DFT results

At the r2SCANh level, GaLiGeSiN4 [I-4, #82] shows a net moment of 0.00 μB per atom.